Simulation summary

In2Al6As5N3 (Pm) | r²SCAN | volume 18.3 Å^3/atom
Pb6S5Te (No. 10) | PET-MAD-S 1.6 (machine-learned potential) | volume 28.1 Å^3/atom
scandium aluminum indium nitride Sc4AlInN6 (No. 65) | MACE-MPA-0 (machine-learned potential) | volume 11.3 Å^3/atom
ZrTiGeSi3 (No. 5) | PET-OMat-S (machine-learned potential) | volume 16.0 Å^3/atom